First-principles data

| Formula | Symmetry | System | Functional | Result |
|---|---|---|---|---|
| orthorhombic ordered Hf0.25Ti0.75O2 | C222 | - | DFT (PBEsol) | enthalpy of formation -3.3 eV per atom |
| orthorhombic NaSbSeTe | Pmn21 | neutral vacancy on the Na sublattice (VNa), supercell of 32 atoms | PBE+D3(BJ) | average displacement of first-nearest-neighbor atoms away from the defect site 0.006 Å; displacement d_max of the most displaced host atom 0.086 Å |
| Fe2CoNi | I-4m2 | - | DFT (PBEsol) | total magnetic moment per atom 1.9 μB per atom |
| alpha-SnO | P4/nmm | sheet, 1 layer | PBE+D3(BJ) | cleaving energy 0.5 J/m² |